Compound, Symmetry, Functional, Enthalpy of formation [eV/atom]
Mg4Pd3Cd, R-3m, PET-OMat-S (machine-learned potential), -0.57